Computed values

bixbyite In2O3 (space group Ia-3), complex formed by W on the In site and Al on the In site
functional: HSE06
binding energy ((Al_{In}–W_{In})^••• from Al_{In}^× + W_{In}^•••, energy released on pairing): 0.18 eV

4H-SiC, complex formed by F on the C site and Al on the Si site
functional: HSE06
binding energy ((Al_{Si}–F_{C})^•• from Al_{Si}′ + F_{C}^•••, energy released on pairing): 2.20 eV
binding energy ((Al_{Si}–F_{C})^× from Al_{Si}′ + F_{C}^•, energy released on pairing): 1.47 eV

anatase TiO2 (space group I41/amd), Y on Ti's site next to Y on Ti's site
functional: HSE06
remark: the host may rearrange around Y_Ti–Y_Ti(+1); the host may rearrange around Y_Ti(+1)
binding energy ((Y_{Ti}–Y_{Ti})^• from Y_{Ti}^× + Y_{Ti}^•, energy released on pairing): 0.24 eV

monoclinic HfO2, complex formed by a Cu interstitial and In on the Hf site
functional: HSE06
remark: the host may rearrange around In_Hf–Cu_i(-3); some electrons of In_Hf–Cu_i(-3) may be the host's own; a lower state of In_Hf–Cu_i(-3) may be missing
binding energy ((In_{Hf}–Cu_{i})′′′ from In_{Hf}′ + Cu_{i}′ + e⁻, energy released on pairing): 0.49 eV

monoclinic ZrO2 (space group P21/c), Ga on Zr's site next to Si on Zr's site
functional: HSE06
remark: the host may rearrange around Ga_Zr–Si_Zr(+2); the host may rearrange around Ga_Zr(+2)
binding energy (Fermi level at the host's own trapped hole's level, energy released on pairing): 0.56 eV

h-BN, complex formed by a B monovacancy and Al on the B site
functional: r2SCAN
remark: Al_B–v_B(-2) has rearranged away from the named sites; v_B can rearrange into a lower defect
binding energy ((Al_{B}–V_{B})′′ from Al_{B}^× + V_{B}′′, energy released on pairing): 2.22 eV

HfSiO4 (space group I41/amd), Ti on Hf's site next to a vacancy of O
functional: PBE0
binding energy ((Ti_{Hf}–V_{O})^•• from Ti_{Hf}^× + V_{O}^••, energy released on pairing): 0.46 eV
binding energy ((Ti_{Hf}–V_{O})^• from Ti_{Hf}^× + V_{O}^•, energy released on pairing): 1.14 eV
binding energy ((Ti_{Hf}–V_{O})^× from Ti_{Hf}^× + V_{O}^×, energy released on pairing): 0.40 eV
binding energy ((Ti_{Hf}–V_{O})′ from Ti_{Hf}′ + V_{O}^×, energy released on pairing): 0.27 eV
binding energy ((Ti_{Hf}–V_{O})′′ from Ti_{Hf}′′ + V_{O}^×, energy released on pairing): 0.91 eV

α-quartz SiO2 (space group P3221), vacancy of O next to a vacancy of Si
functional: r2SCAN
remark: a lower state of v_O–v_Si(+2) may be missing; v_O–v_Si(+2) may not be converged
binding energy ((V_{O}–V_{Si})^•• from V_{O}^•• + V_{Si}^×, energy released on pairing): 3.62 eV

monoclinic ordered Hf0.5Zr0.5O2 (space group Pc), complex formed by W on the Hf site and Sr on the Hf site, atomically ordered alloy
functional: PBE0
remark: the host may rearrange around Sr_Hf–W_Hf(+3); the host may rearrange around Sr_Hf(+1)
binding energy ((Sr_{Hf}–W_{Hf})^••• from Sr_{Hf}^• + W_{Hf}^••, energy released on pairing): 0.20 eV

cubic diamond (C), complex formed by S on a lattice site and O on a lattice site
functional: HSE06
remark: O_C–S_C(-1) has rearranged away from the named sites
binding energy ((O_{C}–S_{C})′ from O_{C}′ + S_{C}^×, energy released on pairing): 5.99 eV

monoclinic Ga2O3, complex formed by Sn on the Ga site and F on the O site
functional: HSE06
binding energy ((F_{O}–Sn_{Ga})^•• from F_{O}^• + Sn_{Ga}^•, energy released on pairing): -0.77 eV
binding energy ((F_{O}–Sn_{Ga})^× from F_{O}^• + Sn_{Ga}^• + 2 e⁻, energy released on pairing): 0.01 eV

alpha-Al2O3 (space group R-3c), complex formed by Y on the Al site and Cl on the O site
functional: HSE06
binding energy ((Cl_{O}–Y_{Al})^•• from Cl_{O}^• + Y_{Al}^•, energy released on pairing): 0.33 eV
binding energy ((Cl_{O}–Y_{Al})^• from Cl_{O}^• + Y_{Al}^×, energy released on pairing): 0.46 eV

AlN, complex formed by O on the N site and O on the N site
functional: r2SCAN
binding energy ((O_{N}–O_{N})^•• from O_{N}^• + O_{N}^•, energy released on pairing): -0.57 eV
binding energy ((O_{N}–O_{N})^× from O_{N}′ + O_{N}^•, energy released on pairing): 1.18 eV
binding energy ((O_{N}–O_{N})′′ from O_{N}′ + O_{N}′, energy released on pairing): 0.60 eV

Si, complex formed by interstitial Si and Au on a lattice site
functional: HSE06
binding energy ((Au_{Si}–Si_{i})′ from Au_{Si}′ + Si_{i}^×, energy released on pairing): 2.87 eV

zinc-blende InP (space group F-43m), Zn on In's site next to a vacancy of In
functional: HSE06
remark: Zn_In–v_In can rearrange into a lower defect; v_In can rearrange into a lower defect
binding energy ((Zn_{In}–V_{In})′′′ from Zn_{In}′ + V_{In}′′, energy released on pairing): -0.36 eV

A-La2O3, complex formed by Sr on the La site and Al on the La site
functional: PBE0
binding energy ((Al_{La}–Sr_{La})^× from Al_{La}^• + Sr_{La}′, energy released on pairing): 0.27 eV
binding energy ((Al_{La}–Sr_{La})′ from Al_{La}^× + Sr_{La}′, energy released on pairing): 0.14 eV

CuAu-I ordered In0.5Ga0.5As, complex formed by a Ga monovacancy and Te on the As site, atomically ordered alloy
functional: HSE06
remark: v_Ga can rearrange into a lower defect
binding energy ((Te_{As}–V_{Ga})′ from Te_{As}^• + V_{Ga}′′, energy released on pairing): 1.07 eV
binding energy ((Te_{As}–V_{Ga})′′ from Te_{As}^• + V_{Ga}′′′, energy released on pairing): 1.28 eV

β-Si3N4 (space group P6_3/m), complex formed by O on the N site and Hf on the Si site
functional: HSE06
remark: some electrons of Hf_Si(-2) may be the host's own; the host may rearrange around O_N(-3); some electrons of O_N(-3) may be the host's own
binding energy (Fermi level at the conduction band minimum, energy released on pairing): 0.76 eV

GaN, complex formed by a F interstitial and a F interstitial
functional: r2SCAN
remark: the host may rearrange around F_i–F_i(+1); F_i can rearrange into a lower defect
binding energy ((F_{i}–F_{i})^• from F_{i}^× + F_{i}^•, energy released on pairing): 3.39 eV

2H-WSe2 (space group P63/mmc), N on Se's site next to Nb on W's site
functional: HSE06
binding energy (Fermi level at the valence band maximum, energy released on pairing): 0.35 eV
binding energy (Fermi level in the middle of the gap, energy released on pairing): -0.38 eV
binding energy (Fermi level at the conduction band minimum, energy released on pairing): -0.50 eV
binding energy (neutral defects, energy released on pairing): 0.35 eV

zinc blende Si0.5Ge0.5, complex formed by a F interstitial and a Si monovacancy, atomically ordered alloy
functional: HSE06
remark: v_Si–F_i(-2) can rearrange into a lower defect; F_i can rearrange into a lower defect
binding energy (Fermi level at the conduction band minimum, energy released on pairing): 0.51 eV

monoclinic InGaZnO4 (space group P2/m), complex formed by a Zn monovacancy and Si on the Ga site, atomically ordered alloy
functional: r2SCAN
remark: the host may rearrange around Si_Ga–v_Zn(+2); a lower state of Si_Ga–v_Zn(+2) may be missing; the host may rearrange around v_Zn(+1); a lower state of v_Zn(+1) may be missing
binding energy ((Si_{Ga}–V_{Zn})^•• from Si_{Ga}^• + V_{Zn}^•, energy released on pairing): 0.13 eV

zinc-blende CdTe (space group F-43m), vacancy of Cd next to a vacancy of Cd
functional: HSE06
remark: v_Cd–v_Cd(0) can rearrange into a lower defect; the host may rearrange around v_Cd–v_Cd(0); v_Cd–v_Cd can rearrange into a lower defect
binding energy ((V_{Cd}–V_{Cd})^× from V_{Cd}^× + V_{Cd}^×, energy released on pairing): 1.07 eV

tetragonal ZrSiO4 (space group I4_1/amd), complex formed by a H interstitial and Al on the Si site
functional: HSE06
binding energy (Fermi level at the valence band maximum, energy released on pairing): 0.21 eV
binding energy (Fermi level in the middle of the gap, energy released on pairing): 0.76 eV
binding energy (Fermi level at the host's own trapped electron's level, energy released on pairing): -0.19 eV
binding energy (neutral defects, energy released on pairing): 5.97 eV

AlAs, complex formed by a H interstitial and Te on the As site
functional: r2SCAN
binding energy ((Te_{As}–H_{i})^× from Te_{As}^• + H_{i}′, energy released on pairing): 0.78 eV

wurtzite BeO, complex formed by a H interstitial and B on the Be site
functional: PBE0
remark: B_Be–H_i(-4) may not be converged
binding energy ((B_{Be}–H_{i})′′′′ from B_{Be}′′′ + H_{i}′, energy released on pairing): 0.70 eV

MgO, complex formed by F on the O site and B on the Mg site
functional: HSE06
remark: B_Mg–F_O can rearrange into a lower defect
binding energy (Fermi level at the valence band maximum, energy released on pairing): 0.36 eV
binding energy (Fermi level in the middle of the gap, energy released on pairing): 0.36 eV
binding energy (neutral defects, energy released on pairing): 1.85 eV

CaF2 (space group Fm-3m), La on Ca's site next to Na on Ca's site
functional: r2SCAN
remark: the host may rearrange around La_Ca–Na_Ca(-2); the host may rearrange around La_Ca(-1)
binding energy ((La_{Ca}–Na_{Ca})′′ from La_{Ca}′ + Na_{Ca}′, energy released on pairing): -0.24 eV

C-type Y2O3, complex formed by a H interstitial and Zr on the Y site
functional: HSE06
binding energy (Fermi level at the host's own trapped hole's level, energy released on pairing): -0.26 eV
binding energy (Fermi level in the middle of the gap, energy released on pairing): -0.26 eV
binding energy (Fermi level at the conduction band minimum, energy released on pairing): -0.05 eV
binding energy (neutral defects, energy released on pairing): 3.62 eV